Crystal  Space group  Theory  Mean Bader charge (Y) [e]  Mean Bader charge (Pd) [e]  Mean Bader charge (Zn) [e]  Mean Bader charge (Sn) [e]
tetragonal Sn4ZnPd3Y2  P-4m2, No. 115  r²SCAN  1.74  -1.05  0.03  -0.09